Simulation summary

Task: estimate the r2SCAN meta-GGA result for AgIrO6V (P-31c).
Answer: silver 4d occupation number per atom 9.5, band center ε_4d − EF of occupied Ag states -2.55 eV, iridium 5d occupation number per atom 6.2, band center ε_5d − EF of occupied Ir states -5.08 eV, vanadium 3d occupation number per atom 2.9 and band center ε_3d − EF of occupied V states -4.38 eV

Q: What does r2SCAN meta-GGA give for ErSbZr (I4/mmm)?
A: The 5d-projected local density of states at the Fermi level per eV per erbium atom is 1.21, the 4d-projected local density of states at the Fermi level per eV per zirconium atom is 1.16, the 5s-projected local density of states at the Fermi level per eV per antimony atom is 0.012 and the 5p-projected local density of states at the Fermi level per eV per antimony atom is 0.097.

Q: What does r²SCAN shifted to the HSE06 gap give for H3LaPd2 (Cc)?
A: The long-wavelength limit of the optical refractive index n∞ is 3.52, the high-frequency dielectric constant ε∞ is 12.4, the index of refraction at 589 nm is 3.71, the long-wavelength refractive-index anisotropy is 0.357, the Δn(589 nm) is 1.839 and the direct optical absorption onset E_onset at 1 μm⁻¹ is 1.54 eV.

Q: What does r2SCAN meta-GGA give for AgCa2Pd (P2_1/m)?
A: The principal component of the electric field gradient at the palladium site is 3.71 ×10²¹ V/m², the ηQ(Pd) is 0.44, the size of the Pd NMR quadrupolar coupling CQ is 59.3 MHz, the frequency of the uppermost Pd NQR line is 17.2 MHz, the principal component of the electric field gradient at the silver site is 6.18 ×10²¹ V/m² and the ηQ(Ag) is 0.81.

Task: estimate the r²SCAN+U result for Mn2O3 (R-3).
Answer: net magnetic moment μ 0.0 Bohr magnetons per atom

Q: What does r2SCAN meta-GGA give for B3K2O8Sb (P2_1/c)?
A: The energy separation between the two highest valence bands is 0.00 eV.

Task: estimate the r2SCAN meta-GGA result for CaYAg2 (P4/mmm).
Answer: position of the reflectivity dip 600 nm and R at the reflectance dip 42 %

Task: estimate the r2SCAN meta-GGA result for CCe2N4 (P-3m1).
Answer: principal component of the electric field gradient at the cerium site 8.64 ×10²¹ V/m², ηQ(Ce) 0.00, principal component of the electric field gradient at the carbon site -3.93 ×10²¹ V/m² and ηQ(C) 0.00

Q: What does r2SCAN meta-GGA give for La3Ga4 (Immm)?
A: The average volume per atom is 26 Å^3/atom.

Q: What does r²SCAN+rVV10 give for C10H14BrN3O2 (Cc)?
A: The mean Bader effective charge QB of C is 0.30 e, the mean Bader effective charge QB of H is 0.31 e, the mean Bader effective charge QB of O is -1.25 e, the mean Bader effective charge QB of N is -1.36 e and the mean Bader effective charge QB of Br is -0.73 e.

Task: estimate the r2SCAN meta-GGA result for Bi2NiZr6 (P-62m).
Answer: size of the Bi NMR quadrupolar coupling CQ 49.5 MHz and frequency of the uppermost Bi NQR line 8.26 MHz

Q: What does r2SCAN meta-GGA give for AgRh4Sc5 (P4/mmm)?
A: The elastic modulus c11 is 222 GPa, the elastic modulus c12 is 85.9 GPa, the elastic modulus c13 is 89.9 GPa, the elastic modulus c33 is 194 GPa, the elastic modulus c44 is 53.6 GPa and the elastic modulus c66 is 46.3 GPa.

Task: estimate the r2SCAN meta-GGA result for Ge3Ir4La2P (P-4m2).
Answer: average volume per atom 18 Å^3/atom

Q: What does r2SCAN meta-GGA give for Tm3Rh4Ge13 (Pm-3n)?
A: The 5d-projected local density of states at the Fermi level per eV per thulium atom is 0.26, the 4d-projected local density of states at the Fermi level per eV per rhodium atom is 0.19, the 4s-projected local density of states at the Fermi level per eV per germanium atom is 0.038 and the 4p-projected local density of states at the Fermi level per eV per germanium atom is 0.24.

Task: estimate the r²SCAN+rVV10 result for C16H22N2O5 (P1).
Answer: electron effective mass m* 4.90 m_0

Q: What does r²SCAN+rVV10 give for MoS4W (Amm2)?
A: The hole DOS effective mass is 0.77 m_0, the effective density of states for holes at T = 300 K is 1.7e+19 per cm³ and the energy separation between the two highest valence bands is 1.37 eV.